DFT results

Crystal, Space group, Case, Theory, Remark, Result
Cd2Hg2MgS5, I-4m2, -, DFT-r2SCAN, -, electron band mass 0.14 m₀
K2PtTe2, C2/m, "P replacing Te, 1 in every 14 substituted", HISS, -, computed largest gap near E_F 1.313 eV; computed occupied-unoccupied gap 1.313 eV; total magnetic moment per cell 1 μ_B; largest local spin magnetic moment μ_spin 0.356 μ_B
Cd2Hg2SSe3, R3m, "Te replacing Se (next to 3 Cd and 1 Hg), 1 in every 12 substituted", B3LYP, -, computed largest gap near E_F 0.708 eV; computed occupied-unoccupied gap 0.708 eV
Sc6IrO12, R-3, "neutral Ir-on-Sc antisite, 38-atom cell, from the pure elements", PET-OMat-S (machine-learned potential), -, energy of formation 7.99 eV
MgPt2Si2, C2/m, "(010) face, 10.3 Å slab", WC, doubtful: it includes the strain energy of another functional's geometry, γ_surf 2.17 J/m²
Hf4TaN4, I4/m, "(101) surface, 11.4 Å film", DFT-r2SCAN, -, mean density of states in a window of roughly ±0.2 eV centred on E_F 0.473 states/eV per atom
Br2H6SSe, R3m, -, DFT (LDA), doubtful: it relaxed to a cell whose proportions differ from the given one's by over 8%, ΔE_f -0.38 eV/atom
NiPt2, I4/mmm, -, DFT-PBEsol, -, volume per atom 13.6 Å³ per atom
B1 scandium monosulfide, -, "F replacing S, 1 in every 16 substituted", DFT-r2SCAN, -, mean density of states in a window of roughly ±0.4 eV centred on E_F 0.535 states/eV per atom
Hf3PdRu2, P4/mmm, "(110) face, 9.0 Å slab", rev-vdW-DF2, -, mean density of states in a window of roughly ±0.2 eV centred on E_F 0.693 states/eV per atom
CuGaTa4, I422, "neutral Ta vacancy defect, relative to the pure elements, supercell of 24 atoms", DFT-r2SCAN, -, energy of formation 3.79 eV
AuSbTe, C2/c, "(110) surface, 12.6 Å film", DFT-PBEsol, -, CBM depth below vacuum 4.48 eV